{"formula": "HfTi2VS8", "sg": "Pmmm", "case": "-1% biaxial strain in the (100) plane", "xc": "PBE", "cell length a [Å]": 3.499, "unit-cell parameter b [Å]": 8.279, "unit-cell edge length c [Å]": 8.321, "density ρ [g/cm3]": 4.008, "mean nearest-neighbour (NN) spacing [Å]": 2.394, "shortest Ti nearest-neighbour distance [Å]": 2.364}
{"formula": "ordered Hf₀.₅Zr₀.₅O₂", "sg": "P2₁/c", "case": "+1.5% biaxial strain in the (001) plane", "xc": "PBEsol", "cell length a [Å]": 5.903, "unit-cell parameter b [Å]": 4.911, "unit-cell edge length c [Å]": 5.764, "density ρ [g/cm3]": 7.209, "mean nearest-neighbour (NN) spacing [Å]": 2.089, "shortest Zr nearest-neighbour distance [Å]": 2.094}
{"formula": "Sc₅In₂N₇", "sg": "C2/m", "case": "-1.6% biaxial strain in the (010) plane", "xc": "PBEsol", "cell length a [Å]": 13.72, "unit-cell parameter b [Å]": 3.235, "unit-cell edge length c [Å]": 7.664, "density ρ [g/cm3]": 5.813, "mean nearest-neighbour (NN) spacing [Å]": 2.204, "shortest Sc nearest-neighbour distance [Å]": 2.190}
{"formula": "La3Si2", "sg": "P4/mbm", "case": "-2.4% biaxial strain in the (001) plane", "xc": "r2SCAN", "cell length a [Å]": 7.746, "unit-cell edge length c [Å]": 4.562, "density ρ [g/cm3]": 5.737, "mean nearest-neighbour (NN) spacing [Å]": 2.872, "shortest Si nearest-neighbour distance [Å]": 2.386, "longest Si–neighbour distance in the first coordination sphere [Å]": 2.386, "expt.": "unstrained La3Si2 (P4/mbm): a = 7.87, c = 4.5 Å, density 5.633 g/cm³ (X-ray)"}
{"formula": "ordered FeSe₀.₅Te₀.₅", "sg": "P4mm", "xc": "rev-vdW-DF2", "cell length a [Å]": 3.564, "unit-cell edge length c [Å]": 6.094, "density ρ [g/cm3]": 6.827, "mean nearest-neighbour (NN) spacing [Å]": 2.430, "shortest Fe nearest-neighbour distance [Å]": 2.387, "longest Fe–neighbour distance in the first coordination sphere [Å]": 2.561}
{"formula": "In₅N₂As₃", "sg": "C2", "xc": "PBEsol", "cell length a [Å]": 12.38, "unit-cell parameter b [Å]": 5.645, "unit-cell edge length c [Å]": 8.809, "density ρ [g/cm3]": 6.192, "mean nearest-neighbour (NN) spacing [Å]": 2.316, "conventional unit cell angle β [deg]": 133.9}
{"formula": "FeOF", "sg": "Pmn21", "case": "-1.2% biaxial strain in the (001) plane", "xc": "r2SCAN", "cell length a [Å]": 2.977, "unit-cell parameter b [Å]": 4.576, "unit-cell edge length c [Å]": 4.744, "density ρ [g/cm3]": 4.669, "mean nearest-neighbour (NN) spacing [Å]": 1.928, "shortest O nearest-neighbour distance [Å]": 1.849, "expt.": "unstrained FeOF (rutile, P42/mnm): density 4.55 g/cm³ (single crystal, X-ray density, X-ray cell)"}
{"formula": "RuRhAl₂", "sg": "P4/mmm", "xc": "PBE", "cell length a [Å]": 3.001, "unit-cell edge length c [Å]": 6.002, "density ρ [g/cm3]": 7.923, "mean nearest-neighbour (NN) spacing [Å]": 2.589, "shortest Rh nearest-neighbour distance [Å]": 2.621, "longest Rh–neighbour distance in the first coordination sphere [Å]": 2.621}